silver tetracyanoborate (P-43m, no. 215) (under 1.5 GPa pressure) was studied in TASK (remark: doubtful), where its mh* (harmonic average over directions) equals 4.595 m0.